Calculated properties

Si in #227, Hf_Si at the (111) extrinsic stacking fault, defect charge of 0 by r2SCAN (VASP) (remark: not checked against measurements; a lower structure may be missing) → segregation energy (on the site nearest the fault plane, negative if bound) -0.426 eV, change in the fault energy per 1% of sites (estimated for a dilute random solution) -19.9 mJ/m²
a-InGaZnO<sub>4</sub> (low density, 5.24 g/cc), O atom (bonded to 1 In and 3 Zn; to 2 In and 2 Zn without the defect; 3.87 Å from the defect) at an O vacancy (charge 0; the missing O was bonded to 1 In, 1 Ga and 1 Zn; nearest metals Ga at 1.4 Å, Zn at 1.8 Å, In at 2.2 Å, Zn at 3.0 Å and In at 3.5 Å) by r2SCAN (remark: such values missed their lab check; a learned potential made the glass) → quadrupole coupling C_Q of ¹⁷O -2.74 MHz, field-gradient asymmetry η 0.62
amorphous Ga-Zn oxide (Ga:Zn = 5:1), O atom (bonded to 3 Ga; 3.44 Å from the defect) at interstitial H (charge -1; as H on metal; nearest metals Ga at 1.7 Å, Ga at 2.0 Å, Ga at 2.2 Å, Ga at 2.7 Å and Ga at 2.9 Å) by LAK on r2SCAN geometries (remark: such values missed their lab check; a learned potential made the glass; usually not the lowest form at this charge; the sign means little, as η is near 1) → quadrupole coupling C_Q of ¹⁷O 5.20 MHz
zinc-blende SiC, yttrium dopant on a silicon site (YSi) by r2SCAN (remark: this charge state isn't settled) → Bader charge of the Y atom (defect charge +1) 1.83 e
B1-phase GaN with Lu occupying 50% of cation sites, relaxed lattice parameters and positions (zero stress), one Ga<sub>24</sub>Lu<sub>24</sub>N<sub>48</sub> SQS, no configurational averaging by r2SCAN+rVV10 (remark: this method missed its lab check) → energy relative to the wurtzite phase 222.7 meV per formula unit
In-Ga-Zn oxide (amorphous, 5:1:3 metal atomic ratio), In atom (bonded to 6 O; 2.75 Å from the defect) at interstitial H (charge +1; as a hydroxyl; nearest metals Zn at 2.4 Å, In at 2.7 Å, In at 2.9 Å, In at 2.9 Å and In at 2.9 Å) by LAK on r2SCAN geometries (remark: such values missed their lab check, which had only other elements; a learned potential made the glass; includes a lasting rearrangement of the glass) → quadrupole coupling C_Q of ¹¹⁵In 244 MHz
MgAl2O4 spinel in Fd-3m, In on Mg's site by r2SCAN with HSE06 band edges (remark: this method missed its lab check on levels) → zero phonon line (hole capture at charge 0) 5.88 eV, relaxation energy (hole capture at charge 0) 1.08 eV, mean phonon energy (hole capture at charge 0) 90 meV, lower bound on the Huang Rhys factor (hole capture at charge 0) 12.0, classical barrier to nonradiative capture (hole capture at charge 0) 5.31 eV, emission width at 300 K (hole capture at charge 0) 0.76 eV
bare cubic TaN(100), distorted, N atom (in C3H10NSi; bonded to H and Si, and to Ta of the surface) of reacted SiMe3(NHSiMe3) (split into C3H10NSi (on Ta) and C3H9Si (on Ta)), coverage 0.65 per nm² by r2SCAN on r2SCAN+rVV10 geometries (remark: the thin slab distorts; the surface is metastable, as it has a lower form; other products may be lower) → Bader charge of N (ground state) -1.72 e, Bader charge of N (with the core hole, counting its charge) -1.45 e, adsorbate's gain of Bader electrons with the core hole (which overstates the charge transfer) 0.51
pyridine adsorbed on bare Mo(110), coverage 0.89 per nm², intact by rev-vdW-DF2 → shortest bond from adsorbate N to surface Mo 2.09 Å
decomposition of chemisorbed or physisorbed CH<sub>2</sub>OH to surface-bound CHOH and H on Co/Si-terminated CoSi(100) by r2SCAN+rVV10//rev-vdW-DF2 (remark: not checked against measurements; the slab's lower magnetic state isn't used) → reaction energy (each species adsorbed separately) 0.26 eV
gas-phase dissociation In(OMe) → In + OCH3 by CCSD(T)//ωB97X-D3(BJ) (remark: not checked against measurements) → bond dissociation energy at 0 K 3.47 eV
a-Al<sub>2</sub>O<sub>3</sub> slab with 7.2 surface OH per nm², reaction Mo(CO)6 → Mo(CO)5* + CO at a full inhibitor layer of hexafluoroacetylacetone (enol) (bound by Hhfac + OH* → C5HO2F6* + H2O; 2.7 per nm²), less one molecule per cell,, surface cell area 1.11 nm², p = 10 Pa by transition-state theory on optB88-vdW//r2SCAN+rVV10 (remark: not checked against measurements; an unconfirmed saddle; one patch of a glass that a learned potential made; the slab has a lower form; with estimated vibrations) → log10 of the rate constant of the reaction from the adsorbed state in s⁻¹ (250 °C) -7.0
wurtzite ZnO with Li on 4.17% of the cation sites and Ga on 4.17% of the cation sites, stress-free, one quasi-random Zn44Li2Ga2O48 cell, lowest unconstrained path found for polarization reversal in 48 formula units by HSE06 on r2SCAN+rVV10 geometries → calculated band gap (at the transition state) 2.55 eV
In-Ga-Zn oxide (amorphous, 3:1:2 metal atomic ratio), In atom (bonded to 4 O and 1 H; to 5 O without the defect; 1.90 Å from the defect) at an O vacancy holding one H (charge +1; as H on metal; the missing O was bonded to 2 In and 2 Zn; nearest metals Zn at 1.8 Å, In at 2.1 Å, In at 2.5 Å, Zn at 2.6 Å and In at 3.1 Å) by r2SCAN (remark: such values missed their lab check, which had only other elements; a learned potential made the glass) → quadrupole coupling C_Q of ¹¹⁵In -101 MHz, field-gradient asymmetry η 0.74
Al adatom on Al-terminated L12 Al3Zr(110), ideal surface with the energetically preferred termination by r2SCAN (remark: not checked against measurements) → Vineyard attempt frequency (along [001]) 2.2 THz, magnitude of the saddle's imaginary frequency (along [001]) 0.8 THz
dissociative attachment process e + WSF → F⁻ + WS in the gas phase by CCSD(T)//ωB97X-D3(BJ) (remark: not checked against measurements; a ground state's spin is unsure) → thermochemical threshold energy at 0 K 2.54 eV
Al/Co-terminated CoAl(110): AlH<sub>2</sub>(N(CH<sub>3</sub>)<sub>3</sub>)* -> AlH<sub>2</sub>* + N(CH<sub>3</sub>)<sub>3</sub>* by harmonic transition-state theory on rev-vdW-DF2 (remark: this method missed its lab check on barriers) → log10 of the forward rate constant in s⁻¹ (200 °C) 5.5, log10 of the forward rate constant in s⁻¹ (300 °C) 6.9, log10 of the forward rate constant in s⁻¹ (400 °C) 7.8, log10 of the backward rate constant in s⁻¹ (300 °C, per site at unit coverages) 9.2
second intermediate in the aqueous cleavage of the Si-N bond of SiF-NH at a corner of the cage Si4(NH)6, whose other corners bear H (a cluster model of silicon nitride) by water (helped by H3PO4), 3 further explicit waters, etchant at 1 mol/L, associative path; at this point: adduct by ωB97M-V/SMD//B3LYP-D4 → Si-N Wiberg bond order (bond to the leaving group) 0.75, intrinsic atomic orbital charge on the central Si 1.81 e, intrinsic atomic orbital charge on the leaving N -1.20 e, Si-O Wiberg bond order (new bond) 0.72
interstitial F in amorphous In-Ga-Zn-O with an In:Ga:Zn atomic ratio of 2:1:1, site occupied as fluoride at defect charge -1, F shared by two In cations 2.14 and 2.19 Å away, electron chemical potential at the CBM, ½F<sub>2</sub> reference state by DD-PBE0 (remark: a learned potential made the glass; not checked against measurements; one site in one model) → formation energy (charge -1) -3.88 eV
gaseous IrCl(CO)2 by PBE0-D3(BJ) → Ir-Cl distance (centre to ligand) 2.210 Å, Ir-C distance (centre to ligand) 1.811 Å, intrinsic atomic orbital charge on the central Ir 0.45 e, Bader charge on the central Ir 0.64 e
surface-chlorinated monoclinic HfO<sub>2</sub>(-111) (Cl coverage: 9.2 atoms/nm²), reaction Hf* + 4 Cl* + pyridine(g) → Hf vacancy + HfCl4(py)(g) (py = pyridine) at a top Hf atom (originally bonded to 4 O and 3 Cl), 1.31 nm² surface cell by HSE06-D3(BJ)//r2SCAN+rVV10 (remark: not checked against measurements; includes the strain of a crowded layer; may include a rearrangement of the surface) → overall reaction energy per atom removed 0.86 eV
gas-phase reaction [Ba(OH)2]2 → 2 Ba(OH)2 by a collision-limit estimate on PBE0-D3(BJ) (remark: not checked against measurements) → log10 of an upper bound on the high-pressure rate constant in s⁻¹ (200 °C) -4.4, log10 of an upper bound on the high-pressure rate constant in s⁻¹ (300 °C) -0.6, log10 of an upper bound on the high-pressure rate constant in s⁻¹ (400 °C) 2.0
P–Ta pair (neutral atoms, isolated), lowest state found, impact parameter b = 0, vs. E<sub>cm</sub> by scalar-relativistic PBE0 (remark: not checked against measurements; lacks spin-orbit coupling, which matters here) → distance of closest approach (at 1 eV) 1.684 Å, distance of closest approach (at 3 eV) 1.632 Å, distance of closest approach (at 10 eV) 1.505 Å, distance of closest approach (at 30 eV) 1.303 Å, distance of closest approach (at 100 eV) 1.041 Å, distance of closest approach (at 300 eV) 0.803 Å
ZnCl<sub>2</sub> + BH<sub>3</sub> → ZnHCl + BH<sub>2</sub>Cl (gas-phase ligand exchange) by collision-limit rate theory on PW6B95-D3(BJ)//ωB97X-D3(BJ) (remark: not checked against measurements; no saddle was found, and the real rate may be far lower) → log10 of an upper bound on the rate constant in cm³ molecule⁻¹ s⁻¹ (100 °C, high-pressure limit) -9.9, log10 of an upper bound on the rate constant in cm³ molecule⁻¹ s⁻¹ (200 °C, high-pressure limit) -9.6, log10 of an upper bound on the rate constant in cm³ molecule⁻¹ s⁻¹ (300 °C, high-pressure limit) -9.5, log10 of an upper bound on the rate constant in cm³ molecule⁻¹ s⁻¹ (400 °C, high-pressure limit) -9.4